DFT results

When monoclinic Mn3Cu2O8 [C2/m] (T = 300 K) is calculated with r²SCAN+U, the single-grain lattice thermal conductivity κl (a axis, 100 nm grain) is 5.0 W/m·K, the single-grain lattice thermal conductivity κl (b axis, 100 nm grain) is 10 W/m·K and the κL ∥ c (within one 100 nm grain) is 8.9 W/m·K.